Ru(cyclo[CCHCHCHCHCH])(chd) adsorbed on Ru(10-11), chd: 1,3-cyclohexadiene by rev-vdW-DF2 (remark: this method missed its lab check) => formation energy relative to Ru(s), CH$_4$(g) and H$_2$(g) 9.31 eV
CH$_3$C(CH$_2$)NH on Cu(111) by r2SCAN+rVV10//rev-vdW-DF2 (remark: the same calculation in rev-vdW-DF2 missed its lab check) => formation energy referenced to gas-phase CH$_4$, NH$_3$ and H$_2$ 3.00 eV
BCl$_2$ on Mo(111) by RPBE//rev-vdW-DF2 (remark: the same calculation in rev-vdW-DF2 missed its lab check) => formation energy referenced to gas-phase HCl, BH$_3$ and H$_2$ -2.43 eV
single F-for-O substitution in an amorphous InGaZnO$_4$ model obtained by cooling at 270 K ps⁻¹, average over sites, Fermi energy at the conduction band bottom, with respect to ½F$_2$ and ½O$_2$ by DD-PBE0 (remark: a learned potential made the glass; not checked against measurements) => E$_f$ (q = +1) -0.32 eV
adsorbed Rh atom on fcc-Rh(111), bulk-truncated surface by PBEsol (remark: not checked against measurements) => E$_f$ (relative to bulk) 1.66 eV